First-principles data

RbAlH4 [I-4m2, no. 119] was studied in GGA-PBEsol (remark: doubtful), where its mean nearest-neighbour distance equals 1.844 Å, its a-axis length equals 6.889 Å and its Al-site bond length averaged over the 4 nearest neighbours equals 1.642 Å.
Within r2SCAN+SOC, AuC6 [P6/mmm, no. 191] (9 GPa) is found to have a DOS within ~0.2 eV of E_F of 0.134 states/eV per atom.